DFT results

Compound & Symmetry & System & Functional & Remark & Result & measured \\
\hline
Fe1 Mn1 Ni6 & P4/mmm & (001) plane strained biaxially by +1.5% & PBE & - & calculated band gap 0.00 eV & - \\
ZrHf2TiO8 & C222 & - & PBE & - & calculated smallest direct gap 2.956 eV & - \\
Bi1 Br1 Hg2 & R-3m & 2 GPa & PBE & - & density of states within about 0.2 eV of the Fermi level 0.463 states/eV per atom; mean Fermi velocity 6.123 10⁵ m/s & - \\
Cu1 S4 Sc1 Zn2 & I-42m & - & PW91 & - & mean electron mass 0.74 m_e & - \\
Ba1 Ca1 Hf1 O6 Zr1 & F-43m & at the lattice parameters of SrCaHfZrO₆ & PBEsol & - & mean electron mass 0.48 m_e & - \\
Ge1 O8 Si3 & P3 & 3 GPa & HSE06@PBE & - & calculated band gap 6.85 eV & - \\
C1 Hf1 N2 Zr2 & Imm2 & +5.4% shear, axes [010] and [100] & revPBE & - & calculated band gap 0.00 eV & - \\
Pt1 S4 Sn1 & - & nanosheet & rSCAN & - & electron affinity 4.94 eV & - \\
Hf3 S4 Se2 & - & nanosheet & PBEsol & doubtful & mean electron mass 0.40 m_e & - \\
C7 Sn1 & P-43m & - & PBE & - & calculated band gap 1.42 eV & - \\
Ta5NbC2N4 & Cm & +3% uniaxial strain along [001], other dimensions held & r2SCAN & - & density of states within about 0.4 eV of the Fermi level 0.219 states/eV per atom; uniaxial stress, positive in tension 14.72 GPa & - \\
B2 Co1 Fe1 & I-4m2 & uniaxial strain ∥ [100]: +0.5% & PBEsol & - & net moment 0.38 μB/atom & - \\
potassium trifluoromagnesate fluoroperovskite & - & +3.6% biaxial strain in (001), no Poisson relaxation & GW (G₀W₀@PBE) & - & calculated band gap 10.56 eV & - \\
Co1 H1 Se2 & Cmcm & 2.5 GPa & r2SCAN & - & longest distance from H to its first shell of neighbours 1.734 Å; change in volume -2.731 % & - \\
ScLuO3 & P3m1 & - & GW (G₀W₀@PBE) & doubtful & calculated band gap 4.39 eV & - \\
Rb2MnC2O6 & Fdd2 & - & PBE+U & - & volume 17.7 Å³/atom & - \\
NbCo2Ge & Fm-3m & at 8 GPa & WC & - & net moment 0.40 μB/atom & - \\
N11 Na3 V6 & P4bm & 4 GPa & AM05 & - & calculated smallest direct gap 1.204 eV & - \\
YScAl2O6 & R3 & - & LDA & - & mean electron mass 0.72 m_e & - \\
Ge4 Ni1 Pd1 Pt2 & Pm & 6 GPa & SCAN & - & density of states within about 0.2 eV of the Fermi level 0.278 states/eV per atom & - \\
Au6 C1 Te1 & P-6m2 & - & TPSS & - & density of states within about 0.2 eV of the Fermi level 0.392 states/eV per atom & - \\
Au3In2 & P-3m1 & -1% biaxial strain in the (0001) plane & r2SCAN & - & volume 21.0 Å³/atom & - \\
Bi1 Ga1 O3 & P6₃/mmc & - & SevenNet-0 (machine-learned potential) & - & energy of formation -1.49 eV/atom & - \\
YPb2TaO6 & P4/mmm & - & SevenNet-0 (machine-learned potential) & - & volume 15.1 Å³/atom & - \\
Ta1 V1 W2 & P2/m & - & PET-OMat-S (machine-learned potential) & - & lowest optical phonon at the zone centre (negative if imaginary) 128.2 cm⁻¹ & - \\
Ge3 Si2 & R3m & (100) plane strained biaxially by -1.5% & HSE06 & - & calculated band gap 0.82 eV & Si0.4Ge0.6 (alloy, amorphous): optical gap 1.41 eV (film, hydrogenated alloy) \\
CsH2SbO4 & P21 & -1.5% biaxial strain in the (001) plane & revPBE & - & volume 19.5 Å³/atom & - \\
As2 Co1 Fe1 & Pmn2₁ & (001) plane strained biaxially by -2.4% & PBEsol & - & mean in-plane stress, positive in tension -9.044 GPa & - \\
TaTiAl6 & P-6m2 & - & PET-MAD-S 1.6 (machine-learned potential) & - & energy of formation -0.25 eV/atom & - \\
Ca1 Co1 F5 & C2/c & - & PBE+U & - & largest spin moment on one atom 3.260 μB & - \\
Ti3Co3Ge2Si & P-6 & +1.2% uniaxial strain along [1-100] & r2SCAN & - & mean transverse strain -0.362 % & - \\
Cs4 S3 Si3 & Fmm2 & - & r2SCAN & - & density 3.301 g/cm³; mean distance to the nearest neighbour 2.761 Å; lattice constant a 8.566 Å; lattice constant b 10.57 Å; lattice constant c 15.83 Å; mean distance from the S site to its first shell of neighbours 2.270 Å & - \\